Crystal	Space group	System	Functional	Remark	Defect formation energy [eV]
NiAl5	I4/mcm	neutral Al-on-Ni antisite, 48-atom cell, Ni-rich	DFT-r2SCAN	doubtful	3.24
Sc4RuAg	P4/mmm	neutral Ag vacancy, 24-atom cell, from the pure elements	DFT-PBEsol	-	1.47
Cu4Pd	C2/m, no. 12	neutral palladium vacancy, supercell size: 30 atoms, chemical potential limit: Pd-rich	r²SCAN+D3(BJ)-ATM	-	1.60
SnSi2	Pm, no. 6	neutral tin vacancy (site 1 of 4), supercell size: 24 atoms, chemical potential limit: Sn-rich	optB88-vdW	-	1.65
Mo4SSe2Te5	P3m1, no. 156	neutral selenium vacancy (site 2 of 2), 36-atom host supercell, chemical potentials taken from the elemental phases	DFT-HSE06	doubtful: it includes the strain energy of another functional's geometry	3.54
NaGeP	P6_3mc, no. 186	neutral germanium on the phosphorus site, 24-atom host supercell, chemical potentials taken from the elemental phases	revTPSS	doubtful: it includes the strain energy of another functional's geometry	1.17
Sr3Pd4Sb4	Pmmm	neutral Sr interstitial, 33-atom cell, from the pure elements	DFT-HSE06	doubtful: it includes the strain energy of another functional's geometry	1.19
GaBaNaF6	P312, no. 149	neutral interstitial fluorine, 27-atom host supercell, chemical potentials taken from the elemental phases	DFT-HSE06	-	0.58